Calculated properties

At the DFT (LDA) level, ZrGeO4 (R-3m) shows a directionally averaged hole effective mass (harmonic mean) of 0.967 m₀.